Q: What does r²SCAN give for Ti4NbN4 (space group I4/m) (anion: N)?
A: The hydrolysis energy (forming NH3) is -1.56 eV per H₂O.

Q: What does r²SCAN give for Sc2ZrN3 (space group Immm) (anion: N)?
A: The hydrolysis energy (forming NH3) is -1.45 eV per H₂O.